Simulation summary

Ag₃Se₂ [P4̄2₁m] | DFT-r2SCAN | magnetisation 0.050 T | spin polarisation at Fermi level -18 %
BCF₆K [P2₁/c] | DFT-r2SCAN | mean Bader basin volume (K) 19.5 Å³ | mean Bader basin volume (B) 1.2 Å³ | mean Bader basin volume (C) 5.0 Å³ | mean Bader basin volume (F) 15.4 Å³
Mo2MnGaN [P4/mmm] | DFT-r2SCAN | nearest neighbours (Mn–N) 1.91 Å | nearest neighbours (Mo–N) 2.07 Å | nearest neighbours (Mo–Ga) 2.81 Å
CaCuPdZn [R3m] | DFT-r2SCAN | states at the Fermi level 0.39 per eV per atom